Ge3As2Se6 (R-3m) by HSE06+D3 -> volume 21.4 Å³ per atom
face-centered cubic Zn, (100) slab by r²SCAN+rVV10 -> vacuum work function 4.21 eV; vs observed: Zn (P63/mmc): work function 4.2 eV (photoelectric emission)
Y10Sb3Te3 (P-62m), face: (0 0 1) by r²SCAN+rVV10, with faces that a learned potential relaxed and DFT didn't -> E_f (5 nm NP, from slabs relaxed by MLIP, not DFT) -0.905 eV atom⁻¹
GaFeMgO4 (P4_122, no. 91) by hybrid DFT (HSE06) -> computed Eg^dir 3.39 eV
CdKP (P4/nmm, no. 129) by hybrid DFT (HSE06) -> computed Eg^dir 1.29 eV, computed band gap with SOC 1.25 eV
monoclinic Al2Lu4O9, H at an interstitial site by DFT (r2SCAN) -> Eb of one added H atom -2.22 eV, lattice volume expansion due to a single hydrogen interstitial 0.9 Å3, difference in total cell magnetic moment (with minus without one interstitial H atom) 1 μ_B
CuPt2Er (P4/mmm, no. 123) by r²SCAN, from the Fermi surface -> mean intraband plasma frequency 3.81 eV
WMoO6 (Amm2), Sb on Mo's site by the study of a defect (r²SCAN, against HSE06's band edges, with one trapped carrier's self-interaction removed) -> formation energy of the defect with the Fermi level at mid-gap, under growth conditions that favour it 1.97 eV
Ga3IrHo2 (Cm, no. 8) by DFT (r2SCAN) -> volume 19.3 Å³ per atom
Cu2CdGeSeS3 (Cm) by hybrid DFT (HSE06) -> computed Eg^dir 1.41 eV, computed band gap with SOC 1.39 eV
PbTi2C MAX phase, non-spin-polarized by DFT (r2SCAN) -> volume 15.6 Å³ per atom
Nb5C2 (C2/c), (001) surface by DFT (r2SCAN) -> surface energy per unit area 2.49 J/m^2